When the removal of one surface atom as NF3(g) on initially clean TiN(100) after adsorption of 22.4 F atoms per nm² (simulation cell with a 0.71 nm² cross-section parallel to the surface) is calculated with r²SCAN+rVV10 (remark: not checked against measurements; a rebuilt layer, which a real surface needn't reach; an upper bound; the slab may be too thin), the E_rem, lowest value among the sites found, any ligands sourced from the surface is 12.86 eV.
We ran RPBE//r²SCAN+rVV10 on the removal of one surface atom as AlI3(g) on initially bare RuAl(110), after adsorbing 4.0 I per nm² (1.00 nm² cell) (remark: not checked against measurements; an upper bound; r2SCAN+rVV10's magnetism here may be an artefact) and found that its E_rem, lowest value among the sites found, any ligands sourced from the surface is 5.17 eV.
When the removal of one surface atom as NH3(g) on initially bare AlN(10-10), after adsorbing 4.3 HCl per nm² (0.93 nm² cell) is calculated with rev-vdW-DF2//r²SCAN+rVV10 (remark: not checked against measurements; an upper bound), the E_rem, lowest value among the sites found, any ligands sourced from the surface is 6.00 eV.
We ran rev-vdW-DF2//r²SCAN+rVV10 on the removal of one surface atom as SiO(g) on 2×1 dimer-reconstructed (100) face of Si0.5Ge0.5, with one Cl bonded to each dimer atom, once it has adsorbed 0.8 × 10¹⁴ O cm⁻² (simulation cell with a 1.23 nm² cross-section parallel to the surface) (remark: not checked against measurements; a rebuilt layer, which a real surface needn't reach; an upper bound; one random arrangement of the alloy) and found that its E_rem, lowest value among the sites found, any ligands sourced from the surface is 4.06 eV.
We ran rev-vdW-DF2//r²SCAN+rVV10 on the removal of one surface atom as SiH(g) on H/Si(100), coverage 6.8 H nm⁻², adsorbed on the clean p(2×2) buckled-dimer reconstruction (simulation cell with a 1.18 nm² cross-section parallel to the surface) (remark: not checked against measurements; an upper bound) and found that its E_rem, lowest value among the sites found, any ligands sourced from the surface is 6.48 eV.
When the removal of one surface atom as H2O(g) on (10-10)-oriented wurtzite ZnO with H adsorbed on its bare surface to an areal density of 17.9 nm⁻² (simulation cell with a 1.34 nm² cross-section parallel to the surface) is calculated with rev-vdW-DF2//r²SCAN+rVV10 (remark: not checked against measurements; a rebuilt layer, which a real surface needn't reach; an upper bound), the E_rem, lowest value among the sites found, any ligands sourced from the surface is 0.62 eV.
When the removal of one surface atom as PtO2(g) on initially bare Pt(111), after adsorbing 3.7 O per nm² (0.80 nm² cell) is calculated with rev-vdW-DF2//r²SCAN+rVV10 (remark: not checked against measurements; an upper bound), the E_rem, lowest value among the sites found, any ligands sourced from the surface is 4.71 eV.
When the removal of one surface atom as Ge(g) on N/Ge(100), coverage 9.4 N nm⁻², adsorbed on the clean p(2×2) buckled-dimer reconstruction (simulation cell with a 1.28 nm² cross-section parallel to the surface) is calculated with RPBE//r²SCAN+rVV10 (remark: not checked against measurements; a rebuilt layer, which a real surface needn't reach; an upper bound), the E_rem, lowest value among the sites found, any ligands sourced from the surface is 4.18 eV.
We ran rev-vdW-DF2//r²SCAN+rVV10 on the removal of one surface atom as Ag(g) on silver (111) surface, bare before adsorption, with 3.5 × 10¹⁴ Cl atoms/cm² adsorbed (simulation cell with a 0.86 nm² cross-section parallel to the surface) (remark: not checked against measurements; an upper bound) and found that its E_rem, lowest value among the sites found, any ligands sourced from the surface is 3.09 eV.
When the removal of one surface atom as WCl5(g) on tungsten (110) surface, bare before adsorption, with 14.2 × 10¹⁴ Cl atoms/cm² adsorbed (simulation cell with a 0.85 nm² cross-section parallel to the surface) is calculated with RPBE//r²SCAN+rVV10 (remark: not checked against measurements; a rebuilt layer, which a real surface needn't reach; an upper bound), the E_rem, lowest value among the sites found, any ligands sourced from the surface is -0.52 eV.
When the removal of one surface atom as Ir(g) on iridium (100) surface, bare before adsorption, with 27.2 × 10¹⁴ H atoms/cm² adsorbed (simulation cell with a 1.18 nm² cross-section parallel to the surface) is calculated with RPBE//r²SCAN+rVV10 (remark: not checked against measurements; an upper bound), the E_rem, lowest value among the sites found, any ligands sourced from the surface is 7.42 eV.
When the removal of one surface atom as RuO2F2(g) on (2×2)-O/Ru(0001) (1/4 ML O, hcp) with an additional 7.9 F nm⁻² adsorbed (simulation cell with a 1.01 nm² cross-section parallel to the surface) is calculated with rev-vdW-DF2//r²SCAN+rVV10 (remark: not checked against measurements; an upper bound), the E_rem, lowest value among the sites found, any ligands sourced from the surface is 7.29 eV.